First-principles data

Calculations on orthorhombic CsC2N2I3 (#59) with r²SCAN+rVV10 yield a formation enthalpy of -0.03 eV atom⁻¹.

Calculations on rhombohedral Ga3Zn2F13 (#166) with PBE yield a calculated E_gap of 4.93 eV.

Calculations on NbV2O7 (R-3m) with r2SCAN yield a density ρ of 2.70 g cm⁻³, an E_hull (compound itself excluded from the hull) of 35 meV per atom, a cohesive energy E_c of 6.23 eV atom⁻¹ and an electronic density of states at the Fermi level N(E_F) of 0.22 per eV per atom.

With GW (G0W0@r²SCAN), we obtain for antifluorite Na2S (Fm-3m) (start: r²SCAN) a calculated E_gap of 4.73 eV.